Computed values

ordered GaTe0.375Se0.125S0.5 [P1], neutral selenium antisite on the tellurium site (SeTe) (site 1 of 3), relative to the pure elements, supercell of 32 atoms / vdW-DF (remark: doubtful: it includes the strain energy of another functional's geometry) / formation energy: -0.79 eV
Sc2Se3 (scandium(III) selenide) [C2/c], neutral selenium self-interstitial (Se_{i}), supercell of 30 atoms, under selenium-rich conditions / DFT (r2SCAN) / formation energy: 1.43 eV
ScGe2TaO8 [I-4], neutral tantalum antisite on the germanium site (TaGe) (site 1 of 2), relative to the pure elements, supercell of 24 atoms / r2SCAN+D3(BJ)-ATM / formation energy: -2.28 eV
Ca2Ir3PdGe4 [P-4m2], neutral interstitial boron (B_{i}), relative to the pure elements, supercell of 30 atoms / SevenNet-l3i5 (machine-learned potential) / formation energy: 0.49 eV
Cd3HgZn2Te6 [Pm], neutral zinc vacancy defect (VZn) (site 2 of 2), relative to the pure elements, supercell of 24 atoms / DFT (PBEsol) / formation energy: 2.10 eV
Tl2ZnI4 [P21], neutral zinc vacancy defect (VZn), relative to the pure elements, supercell of 28 atoms / PET-MAD-S 1.6 (machine-learned potential) / formation energy: 3.26 eV
ordered Cd0.2Zn0.8S0.2Se0.8 [I-4m2], neutral zinc vacancy defect (VZn) (next to 4 Se), relative to the pure elements, supercell of 30 atoms / DFT (PBEsol) / formation energy: 3.30 eV
Sc6ZrS8 [Fm-3m], neutral sulfur self-interstitial (S_{i}), relative to the pure elements, supercell of 30 atoms / DFT (PBEsol) / formation energy: 2.24 eV
Ta6CrAlC4 [P-6m2], neutral tantalum vacancy defect (VTa) (site 1 of 3), relative to the pure elements, supercell of 48 atoms / DFT (PBEsol) / formation energy: 3.58 eV
Sr2Au2Ge3 [P21/m], neutral Au interstitial, 28-atom cell, from the pure elements / DFT (r2SCAN) / formation energy: 0.86 eV
Au4GaSnSb2 [I4/mmm], neutral gallium vacancy defect (VGa), relative to the pure elements, supercell of 32 atoms / DFT (PBEsol) / formation energy: 1.16 eV
Nb2V3Al [R-3m], neutral Nb-on-Al antisite, 24-atom cell, from the pure elements / MACE-MPA-0 (machine-learned potential) / formation energy: 1.16 eV
K2BaCuN6O12 [Fmmm], neutral nitrogen vacancy defect (VN) (site 2 of 3), relative to the pure elements, supercell of 44 atoms / DFT (r2SCAN) / formation energy: 1.06 eV
Mn2SCl2 [C2/m], neutral Mn vacancy, 30-atom cell, from the pure elements / DFT (LDA) (remark: doubtful: it includes the strain energy of another functional's geometry) / formation energy: 1.40 eV
Mn2AuN [R-3m], neutral N vacancy, 28-atom cell, from the pure elements / DFT (r2SCAN) / formation energy: 1.21 eV
Al7P2As5 [Imm2], neutral arsenic vacancy defect (VAs) (site 3 of 3), relative to the pure elements, supercell of 28 atoms / DFT (LDA) (remark: doubtful: it includes the strain energy of another functional's geometry) / formation energy: 4.12 eV
CaYRhPd [F-43m], neutral calcium vacancy defect (VCa), relative to the pure elements, supercell of 32 atoms / r2SCAN+D3(BJ) / formation energy: 2.88 eV
Hf2PdNiSi4 [Pm], neutral nickel antisite on the palladium site (NiPd), relative to the pure elements, supercell of 32 atoms / r2SCAN+rVV10 / formation energy: 0.25 eV
KTaS5 [P21/c], neutral sulfur vacancy defect (VS) (site 5 of 10), relative to the pure elements, supercell of 56 atoms / DFT (PBEsol) / formation energy: 0.66 eV
RhCoP [P4/nmm], neutral cobalt vacancy defect (VCo), relative to the pure elements, supercell of 24 atoms / hybrid DFT (HSE06) (remark: doubtful: it includes the strain energy of another functional's geometry) / formation energy: 0.39 eV
FePd2Cu [P4/mmm], neutral palladium vacancy defect (VPd), relative to the pure elements, supercell of 32 atoms / DFT (PBEsol) / formation energy: 2.03 eV
BaPdGeSi2 [I4mm], neutral Pd-on-Si antisite, 45-atom cell, from the pure elements / r2SCAN+SOC / formation energy: -0.09 eV
Mo5RuIrAl [Pmm2], neutral Mo vacancy (site 1 of 3), 32-atom cell, from the pure elements / PET-OMat-S (machine-learned potential) / formation energy: 2.65 eV
Zr3Ti3GaSb2 [P-62m], neutral zirconium vacancy defect (VZr), relative to the pure elements, supercell of 27 atoms / DFT (PBEsol) / formation energy: 3.32 eV
Ti6Ni7Al16 [Fm-3m], neutral titanium vacancy defect (VTi), relative to the pure elements, supercell of 29 atoms / DFT (LDA) (remark: doubtful: it includes the strain energy of another functional's geometry) / formation energy: 2.72 eV
ordered Ga0.25Al0.75As [R3m], neutral aluminum vacancy defect (VAl) (site 3 of 6), relative to the pure elements, supercell of 48 atoms / DFT (r2SCAN) / formation energy: 4.64 eV
Sn2Si5C2Ge5 [P1], neutral Ge-on-Sn antisite (next to 4 Ge), 28-atom cell, from the pure elements / DFT (LDA) (remark: doubtful: it includes the strain energy of another functional's geometry) / formation energy: -0.40 eV
Sr5Cu3 [Fmmm], neutral strontium vacancy defect (VSr) (4-fold site), supercell of 32 atoms, under copper-rich conditions / DFT (r2SCAN) / formation energy: 0.44 eV
Y2Pt2Bi [P4/mbm], neutral yttrium antisite on the platinum site (YPt), relative to the pure elements, supercell of 30 atoms / PET-OMAD-S (machine-learned potential) / formation energy: 2.65 eV
Ta3NbC [P-1], neutral tantalum vacancy defect (VTa) (site 2 of 3), relative to the pure elements, supercell of 30 atoms / hybrid DFT (HSE06) (remark: doubtful: it includes the strain energy of another functional's geometry) / formation energy: 4.72 eV
AgCu5 [P4/mmm], neutral Cu vacancy (site 1 of 3), 54-atom cell, Ag-rich / hybrid DFT (HSE06) (remark: doubtful: it includes the strain energy of another functional's geometry) / formation energy: 1.00 eV
ordered Sn0.75Ge0.25O2 [Cm], neutral tin vacancy defect (VSn) (site 2 of 3), relative to the pure elements, supercell of 36 atoms / r2SCAN+D3(BJ) (remark: doubtful: it includes the strain energy of another functional's geometry) / formation energy: 12.08 eV